DFT results

Compound  Space group  System  Functional  Remark  Conduction-band effective mass [m₀]  experiment
WMo3Te2S6  Pm  -  rev-vdW-DF2  doubtful  0.63  -
Li₄Si₂PN₃  Amm2  -  vdW-DF-cx  -  0.35  -
LaBi₃Al₄O₁₂  Im-3m  -  r2SCAN  doubtful  0.31  -
Ge₂CO₂  I-4m2  -  PBE+D3(BJ)  doubtful: differences from other cells or methods may come from unequal k-meshes, smearings or other settings  0.27  -
alpha-Si₃N₄  -  -  PBE  -  0.70  Si3N4 (amorphous): electron mass = 0.5 m_e (film, approximate value)
Y₂InAlO₆  R3  -  PBE  -  0.42  -
PbZr₂SnO₈  Cmm2  -  PBE  -  0.44  -
tetragonal ZrO₂  -  -  PBEsol  -  0.76  -
Sc₂InAlGaN₅  C2/m  -  LDA  doubtful  0.38  -
K5SrCaP3  I-4m2  -  PBE  -  0.19  -
GeBi₂Se₂Te₂  R3m  -  rev-vdW-DF2  doubtful: the gap is so narrow that the bands may be inverted  0.10  -
In₂Ga₃PAs₄  R3m  -  r2SCAN+D3(BJ)  -  0.04  -
MgZn₂HgSe₄  Pmm2  -  PBE  -  0.08  -
1T-HfS₂  P-3m1  -  r2SCAN+D3(BJ)  -  0.61  -
rhombohedral CsGeI₃  -  -  LDA+SOC  -  0.24  -
Cd₃WN₄  Pmn2₁  -  PBEsol  -  0.73  -
CdHgZn2S4  Pm  -  PBEsol  -  0.10  -
PbGe₃Se₄  -  two-dimensional structure  PBE  -  0.54  -
Zn8Se2TeS5  Pm  -  PBE  -  0.14  -
Sc₂AlInSi₄O₁₄  C2  -  PBE  -  0.87  -
MgGeAsP  I2₁2₁2₁  -  PBE+D3(BJ)  -  0.11  -
La₄Hf₂ZrO₁₂  R-3  -  PBEsol  -  2.22  -
Sn₂Ge₆TeSSe₆  Cm  -  PBE  doubtful  0.50  -
ordered Sc₀.₅In₀.₅N  C2/m  -  PBEsol  -  0.44  -
ScAl₃O₆  R3  -  PBEsol  -  2.37  -
Sc3AlIn2N6  C2/m  -  optB88-vdW  -  0.56  -
Ag₂AlF₅  P4/mmm  -  RPBE  -  0.54  -
KLaZr₂O₆  I-42m  -  r2SCAN  -  3.88  -
Y2Sc3In3N8  Cmm2  -  PBE  -  0.25  -
ordered GaSe₀.₅S₀.₅  P6₃mc  two-dimensional structure, layer number N = 1  PBE+D3(BJ)  -  0.19  -
In5GaTe3Se3  Cm  -  r2SCAN+D3(BJ)  -  0.11  -
half-Heusler TiCoSb  F-43m  -  r2SCAN  -  2.02  -